Simulation summary

PET-OMat-S (machine-learned potential) predicts that MoN6V5 [P-6m2, #187] has a volume of 8.9 Å³ per atom. DFT-LDA predicts that In3Ga2AlN6 [Cm] (remark: doubtful: it includes the strain energy of another functional's geometry) has a formation energy of -0.58 eV per atom. As measured, BP (F-43m) has a bulk modulus of 172 GPa. PBE+D3(BJ) gives zinc-blende BP [F-43m] a bulk modulus of 171 GPa. DFT (PBEsol) gives CaO6PbTi2 [Pmm2, #25] (-2.25% uniaxial strain along [010], other dimensions held) an energy relative to the unstrained cell of 4.648 meV/atom and a uniaxial stress, positive in tension of -5.206 GPa. rVV10 gives Sn2AsBr [Amm2] (at 1.5 GPa) (remark: doubtful) a density of states within about 0.2 eV of the Fermi level of 0.146 states/eV per atom. SCAN predicts that BaKNbO6Zr [F-43m, #216] (+0.8% biaxial strain in the (001) plane) has a mean electron effective mass of 0.52 electron masses. WC gives Au3Fe [Pm-3m, #221] (remark: not the ground state) a lowest optical phonon at the zone centre (negative if imaginary) of 91.49 cm⁻¹. SevenNet-0 (machine-learned potential) gives KO6ScZr2 [Amm2, #38] a lowest optical phonon at the zone centre (negative if imaginary) of -56.59 cm⁻¹. DFT (PBEsol) gives HfZr2TiO8 [P-42m] (+1.5% biaxial strain in the (001) plane, other dimensions held) (remark: doubtful) a hole mass (harmonic mean over directions) of 2.323 m_e. r2SCAN meta-GGA gives ilmenite-type ZnSiO3 [R-3] (remark: without LO-TO splitting) a highest zone-center phonon frequency of 794 cm⁻¹. SevenNet-0 (machine-learned potential) predicts that CuAlO2 (cuprous aluminate) [R-3m, #166] has a formation energy of -1.86 eV per atom. SevenNet-l3i5 (machine-learned potential) predicts that ScSn2TaO6 [Pmm2] (remark: without LO-TO splitting) has a highest zone-center phonon frequency of 706 cm⁻¹.